DFT results

Formula	Space group	Method	Remark	Mixing enthalpy with respect to P4/mmm MgSc2ZrO and P4/mmm MgLa2ZrO [meV per atom]
Mg2La3ScZr2O2	Fmmm	r2SCAN	doubtful: the cell and its end members may not have kept one structure	42.53